DFT (PBEsol) gives the (001) surface of CoNi [Pmmn] (12.8 Å film) a work function of 4.35 eV.
RPBE predicts that a 2D sheet of RhTaTe3S has a work function of 4.25 eV.
Experiment gives VO2 (P21/c) a work function of 4.81 eV. DFT (PBEsol) gives a (100)-oriented surface of VO2(R) (9.2 Å slab) a work function of 5.88 eV.
DFT (PBEsol) predicts that the (001) surface of YP [Fm-3m] (5.6 Å film) has a work function of 3.81 eV.
DFT (PBE) gives the (100) surface of Nb2AsP [Imm2] (6.7 Å film) a work function of 4.57 eV.
DFT (PBE) gives the (100) AuCoGe2 surface [Pmn21] (5.5 Å slab) a work function of 4.51 eV.
DFT (PBEsol) gives the (11-20) SnPdNiAu surface [P3m1] (4.0 Å slab) a work function of 4.69 eV.
DFT (r2SCAN) predicts that the (100) NiCoSi surface [Pmn21] (7.4 Å slab) has a work function of 4.95 eV.
DFT (PBEsol) gives a (100)-oriented film of MoWTa (slab thickness of about 8 Å, indexed in the ordered cell, Mo atoms nearest the surface replaced with Nb) a work function of 4.07 eV.
SCAN gives the (11-20) BeGeAs2 surface [R3m] (5.7 Å slab) a work function of 5.49 eV.
DFT (PBEsol) gives the (11-20) NbZrHfN3 surface [P3m1] (4.8 Å slab) a work function of 3.58 eV.
DFT (PBE) predicts that the (010) PdPtSi2 surface [Pmc21] (18.2 Å slab) has a work function of 4.77 eV.
DFT (PBE) gives the (001) rutile-type PdF2 surface (3.5 Å slab) (remark: doubtful) a work function of 5.61 eV.
DFT (PBE) gives the (010) TiHfN2 surface [Pmmn] (8.8 Å slab) a work function of 2.22 eV.
SCAN gives the (0001) Sn2Mo surface [P6222] (9.8 Å slab) a work function of 4.19 eV.
DFT (PBEsol) gives a (110)-oriented film of LaSe (approximately 8 Å thick, with Lu on the outermost La sites) a work function of 3.39 eV.
AM05 predicts that the (111) L12 Rh3Hf surface (4.5 Å slab) has a work function of 4.33 eV.
DFT-LDA gives the (010) Ni2GeSi surface [P21/m] (6.8 Å slab) a work function of 4.88 eV.
DFT (r2SCAN) predicts that the (001) ε-FeSi surface [P213] (6.6 Å slab) has a work function of 4.36 eV.
PBE+D3(BJ) predicts that a 2D sheet of TiZrSe3Te [Pm] (2-layer stack) (remark: doubtful) has a work function of 5.05 eV.
optB86b-vdW gives the (001) Ta4C5 surface [I4/m] (8.8 Å slab) a work function of 4.75 eV.
DFT (PBEsol) gives the (11-20) AlZr2C MAX phase surface [P63/mmc] (6.6 Å slab) a work function of 3.03 eV.
PW91 gives a (110) film of AuInSn (about 9 Å thick, with Bi for the outermost In) a work function of 4.20 eV.
As measured, the (110) surface of Ta (Im-3m) has a work function of 4.8 eV (bcc, single crystal, (110) face, thermionic emission). optB88-vdW gives the (110) body-centered cubic Ta surface (18.5 Å slab) a work function of 5.10 eV.